Simulation summary

Formula & System & Functional & Remark & Stable charge state across the band gap of monolayer MoS$_{2}$ [e] \\
\hline
interstitial H defect in the near-interface region of an amorphous SiO$_{2}$/monolayer MoS$_{2}$ stack & distance to interface 2 = 7.7 Å, in a-SiO$_{2}$, CN(O) = 1 at q = +1, CN(Si) = 1 at q = -1 & HISS & one site in one model; shallow levels aren't counted & 1 \\